Simulation summary

Zr3P in I-4; PET-OMat-S (machine-learned potential); E_form: -0.84 eV per atom